DFT results

Compound  Theory  Remark  Result
amorphous B48C37H15 at 2.249 g/cm³  r2SCAN+rVV10  a learned potential made the glass  E 272 GPa; ⟨CN⟩ 4.28; mean bond length 1.640 Å; formation energy per atom 0.277 eV atom⁻¹; hydrostatic stress (compression positive) 5.2 GPa
silicon-carbon glass (20 at.% Si and 80 at.% C, mass density 3.101 g cm⁻³)  r2SCAN+rVV10  a learned potential made the glass  E 427 GPa; ⟨CN⟩ 3.76; mean bond length 1.680 Å; formation energy per atom 0.595 eV atom⁻¹; hydrostatic stress (compression positive) 11 GPa
Si–N glass (76 at.% Si and 24 at.% N, mass density 2.589 g cm⁻³)  r2SCAN+rVV10  a learned potential made the glass  E 154 GPa; ⟨CN⟩ 3.77; mean bond length 2.124 Å; formation energy per atom -0.234 eV atom⁻¹; hydrostatic stress (compression positive) 0.44 GPa
Si-C-H glass (37 at.% C and 5 at.% H, balance Si, mass density 2.159 g cm⁻³)  r2SCAN+rVV10  a learned potential made the glass  E 125 GPa; mean bond length 2.010 Å; formation energy per atom 0.287 eV atom⁻¹; hydrostatic stress (compression positive) -4.8 GPa
Si–B–C–N glass (48 at.% Si, 17 at.% B, 24 at.% C and 11 at.% N, mass density 2.721 g cm⁻³)  r2SCAN+rVV10  a learned potential made the glass  E 220 GPa; ⟨CN⟩ 3.89; mean bond length 1.936 Å; formation energy per atom 0.0338 eV atom⁻¹; hydrostatic stress (compression positive) -0.98 GPa
C-H glass (49 at.% H, balance C, mass density 2.033 g cm⁻³)  r2SCAN+rVV10  a learned potential made the glass  E 192 GPa; ⟨CN⟩ 3.65; mean bond length 1.502 Å; formation energy per atom 0.129 eV atom⁻¹; hydrostatic stress (compression positive) 17 GPa
Si0.73O0.09H0.18 glass (mass density 1.981 g cm⁻³)  r2SCAN+rVV10  a learned potential made the glass  E 73.1 GPa; ⟨CN⟩ 3.75; mean bond length 2.279 Å; formation energy per atom -0.151 eV atom⁻¹; hydrostatic stress (compression positive) -1.0 GPa
Si–B–C glass (6 at.% Si, 8 at.% B and 86 at.% C, mass density 2.367 g cm⁻³)  r2SCAN+rVV10  a learned potential made the glass  E 269 GPa; ⟨CN⟩ 3.25; mean bond length 1.531 Å; formation energy per atom 0.532 eV atom⁻¹; hydrostatic stress (compression positive) 0.52 GPa
Si-H-N glass (39 at.% H and 17 at.% N, balance Si, mass density 1.821 g cm⁻³)  r2SCAN+rVV10  a learned potential made the glass  E 52.7 GPa; mean bond length 2.063 Å; formation energy per atom -0.205 eV atom⁻¹; hydrostatic stress (compression positive) -0.62 GPa
Si0.2B0.53C0.2O0.07 glass (mass density 2.613 g cm⁻³)  r2SCAN+rVV10  a learned potential made the glass  E 284 GPa; mean bond length 1.808 Å; formation energy per atom -0.0538 eV atom⁻¹; hydrostatic stress (compression positive) -3.1 GPa
C-H-B-N glass (21 at.% H, 18 at.% B and 14 at.% N, balance C, mass density 2.766 g cm⁻³)  r2SCAN+rVV10  a learned potential made the glass  E 443 GPa; ⟨CN⟩ 3.64; mean bond length 1.519 Å; formation energy per atom 0.138 eV atom⁻¹; hydrostatic stress (compression positive) 23 GPa
amorphous B46H29C15N10 at 1.851 g/cm³  r2SCAN+rVV10  a learned potential made the glass  E 143 GPa; ⟨CN⟩ 4.31; mean bond length 1.656 Å; formation energy per atom -0.120 eV atom⁻¹; hydrostatic stress (compression positive) 2.0 GPa
Si–C glass (11 at.% Si and 89 at.% C, mass density 3.020 g cm⁻³)  r2SCAN+rVV10  a learned potential made the glass  E 486 GPa; ⟨CN⟩ 3.67; mean bond length 1.611 Å; formation energy per atom 0.611 eV atom⁻¹; hydrostatic stress (compression positive) 8.7 GPa
Si0.57C0.25O0.09H0.09 glass (mass density 2.462 g cm⁻³)  r2SCAN+rVV10  a learned potential made the glass  E 150 GPa; mean bond length 2.023 Å; formation energy per atom -0.165 eV atom⁻¹; hydrostatic stress (compression positive) -2.7 GPa
Si-C-H glass (16 at.% C and 11 at.% H, balance Si, mass density 2.440 g cm⁻³)  r2SCAN+rVV10  a learned potential made the glass  E 143 GPa; mean bond length 2.194 Å; formation energy per atom 0.215 eV atom⁻¹; hydrostatic stress (compression positive) 0.65 GPa
B-H-Si glass (27 at.% H and 10 at.% Si, balance B, mass density 2.203 g cm⁻³)  r2SCAN+rVV10  a learned potential made the glass  E 211 GPa; ⟨CN⟩ 5.86; mean bond length 1.814 Å; formation energy per atom 0.139 eV atom⁻¹; hydrostatic stress (compression positive) 10 GPa
Si–N glass (74 at.% Si and 26 at.% N, mass density 2.458 g cm⁻³)  r2SCAN+rVV10  a learned potential made the glass  E 142 GPa; ⟨CN⟩ 3.69; mean bond length 2.116 Å; formation energy per atom -0.270 eV atom⁻¹; hydrostatic stress (compression positive) -2.3 GPa
amorphous Si93O7 at 2.305 g/cm³  r2SCAN+rVV10  a learned potential made the glass  E 116 GPa; mean bond length 2.311 Å; formation energy per atom -0.0341 eV atom⁻¹; hydrostatic stress (compression positive) -0.14 GPa
N-Si-H glass (31 at.% Si and 27 at.% H, balance N, mass density 2.203 g cm⁻³)  r2SCAN+rVV10  a learned potential made the glass  E 105 GPa; mean bond length 1.751 Å; formation energy per atom -0.775 eV atom⁻¹; hydrostatic stress (compression positive) -1.3 GPa
amorphous C64H36 at 1.629 g/cm³  r2SCAN+rVV10  a learned potential made the glass  E 83.2 GPa; ⟨CN⟩ 3.22; mean bond length 1.439 Å; formation energy per atom 0.167 eV atom⁻¹; hydrostatic stress (compression positive) 0.62 GPa
amorphous B52N21H17Si10 at 1.729 g/cm³  r2SCAN+rVV10  a learned potential made the glass  E 101 GPa; ⟨CN⟩ 4.13; mean bond length 1.728 Å; formation energy per atom -0.262 eV atom⁻¹; hydrostatic stress (compression positive) -2.4 GPa
Si0.71C0.23O0.06 glass (mass density 2.424 g cm⁻³)  r2SCAN+rVV10  a learned potential made the glass  E 145 GPa; mean bond length 2.118 Å; formation energy per atom -0.00540 eV atom⁻¹; hydrostatic stress (compression positive) -4.2 GPa
Si–C–N glass (42 at.% Si, 27 at.% C and 31 at.% N, mass density 2.677 g cm⁻³)  r2SCAN+rVV10  a learned potential made the glass  E 231 GPa; ⟨CN⟩ 3.48; mean bond length 1.804 Å; formation energy per atom -0.351 eV atom⁻¹; hydrostatic stress (compression positive) -7.7 GPa
Si–N glass (82 at.% Si and 18 at.% N, mass density 2.454 g cm⁻³)  r2SCAN+rVV10  a learned potential made the glass  E 133 GPa; ⟨CN⟩ 3.80; mean bond length 2.193 Å; formation energy per atom -0.0826 eV atom⁻¹; hydrostatic stress (compression positive) -0.75 GPa